Relaxed structures from a DFT study of InCp adsorbed on fluorinated bixbyite In2O3(111), with 10.1 F per nm²

They can include metastable forms and reference structures, such as a clean host or a free molecule. Learned potentials proposed many of the starting structures, and made any amorphous part.

A slab (C5F18H5In49O63), relaxed in r2SCAN+rVV10 with the first 40 atoms held:
140
Lattice="14.3236 0 0 -7.1618 12.4046 0 0 0 30" pbc="T T F"
O -0.072 6.263 5
O 1.769 9.211 5
O -1.705 9.331 5
O 3.417 6.011 5.369
O -3.668 6.436 5.37
O 0.243 12.359 5.369
O 10.505 0.03 5.508
O 8.788 2.981 5.468
O 1.933 3.287 5.507
O 5.347 3.3 5.468
O 7.343 6.12 5.468
O 9.039 9.083 5.508
In -0.003 8.268 5.784
In 6.966 1.944 5.857
In 9.152 5.06 5.857
In 5.36 5.396 5.857
In -1.804 5.543 5.966
In 3.259 8.071 5.965
In -1.462 11.191 5.966
In 10.611 2.016 6.104
In 3.6 2.203 6.105
In 1.517 5.307 6.093
In 7.268 8.181 6.105
In -3.327 8.433 6.094
In 1.802 11.065 6.093
In 0.326 2.225 6.333
In -5.4 11.005 6.333
In 5.066 11.575 6.333
O 1.904 0.682 6.372
O 12.775 1.308 6.37
O 6.798 10.41 6.373
O 5.116 0.781 6.595
O 11.085 4.04 6.595
O 5.277 7.579 6.595
O -0.346 4.232 6.854
O 3.665 9.989 6.854
O -3.326 10.585 6.854
O 1.596 7.308 7.069
O -1.633 7.364 7.07
O 0.03 10.133 7.069
O 7.235 2.197 7.94
O 5.435 5.042 7.944
O 8.804 5.164 7.942
O 10.528 1.816 8.221
O 3.44 2.374 8.233
O 7.478 8.178 8.248
O 1.899 4.918 8.405
O -3.918 8.276 8.402
O 1.958 11.611 8.36
O 0.303 1.998 8.535
O -5.595 11.176 8.523
O 5.304 11.67 8.484
In 5.356 1.268 8.735
In 12.562 1.349 8.762
In 10.489 4.037 8.754
In 5.627 7.085 8.761
In 6.881 10.208 8.762
In 2.053 0.871 8.868
In 7.157 4.076 8.947
In -0.028 4.2 8.969
In -3.565 10.291 8.98
In 3.535 10.327 8.951
In 8.722 1.153 9.111
In 3.776 4.295 9.124
In 1.75 7.004 9.106
In -2.049 7.367 9.132
In 0.251 10.472 9.148
In 8.935 6.943 9.174
O 12.339 3.404 9.545
O 5.2 9.06 9.502
O -1.581 9.446 9.608
O -3.271 12.347 9.562
O 6.831 0.092 9.704
O -0.266 6.323 9.67
O 3.819 6.492 9.726
O 1.839 9.047 9.783
O 5.459 3.089 9.919
O 10.795 5.922 9.857
O 8.905 3.263 9.998
O 7.082 5.899 9.979
O 12.748 0.927 10.889
O 7.246 10.465 10.966
O 3.681 10.775 11.039
O 0.096 3.976 11.109
O 9.092 0.825 11.17
O 1.863 1.099 11.151
O -3.813 10.151 11.163
O 3.261 4.197 11.28
F 1.768 6.629 11.345
O 8.788 7.498 11.278
In 5.367 9.596 11.594
O 0.176 10.542 11.582
In -1.684 2.959 11.654
O -1.944 7.42 11.678
F 5.832 7.415 11.659
In -3.584 12.22 11.74
In 0.105 0.046 11.814
In 3.786 6.327 11.834
In -1.666 9.457 11.778
In 7.179 0.194 11.903
In -0.243 6.11 11.879
In 4.954 3.015 11.962
In 10.574 6.431 12.014
In 2.023 9.548 11.976
In 10.898 0.178 12.091
O 5.25 0.995 12.117
In 9.121 2.894 12.112
F 7.066 3.431 12.137
In 7.421 5.923 12.062
In 1.66 3.184 12.219
In 8.792 9.384 12.159
F 5.429 5.066 12.415
F -2.053 4.94 12.538
O 9.216 4.979 12.576
O 3.799 8.472 12.616
O 11.017 2.204 12.679
F 0.414 8.162 12.693
F 5.563 11.614 12.941
F -0.016 1.946 12.998
F -5.452 11.443 13.001
F -2.227 10.958 13.09
F 2.398 11.281 13.246
F 0.923 4.983 13.293
F 6.802 9.169 13.264
F 8.006 1.455 13.404
F 3.276 2.522 13.359
F -4.176 8.221 13.351
F 3.801 6.204 13.941
F 6.794 6.615 13.985
In 5.094 7.857 14.31
H 3.886 11.838 15.538
C 3.993 10.798 15.811
H 6.172 10.526 15.86
C 5.173 10.128 15.962
H 1.855 10.168 15.989
C 2.9 9.9 16.056
C 4.86 8.728 16.29
C 3.393 8.663 16.368
H 2.83 7.777 16.624
H 5.493 8.144 16.954
